1. OH-terminated a-WO$_3$ (4.1 OH/nm²) as a model for tungsten native oxide, reaction C5H13O3Si* + H2 → C5H14O3Si + H* at a full inhibitor layer of trimethoxy(propyl)silane (bound by Si(nPr)(OMe)3 + H* → SiC5H13O2* + CH4O; 2.0 per nm²), 1.46 nm² cell: r2SCAN+rVV10 (remark: one patch of a glass that a learned potential made; the reference surface relaxed to a lower form) d_H-W (new bond, product state) 1.73 Å